First-principles data

A (100) film of Sr2RhCuO6 (~10 Å thick, outermost O replaced by S) was studied in HSE06 hybrid DFT (remark: doubtful), where its E_vac − E_CBM equals 5.41 eV.
A (001) slab of PbSn2S2Se in Cmc21 (8.8 Å thick) was studied in HISS, where its E_vac − E_CBM equals 3.51 eV.
Within HISS, a (100) film of PdF4 (film thickness ~12 Å) is found to have an E_vac − E_CBM of 8.80 eV.
Within HISS, the (001) surface of NaAlSe2 in C2/m (11.3 Å film) is found to have an E_vac − E_CBM of 3.17 eV.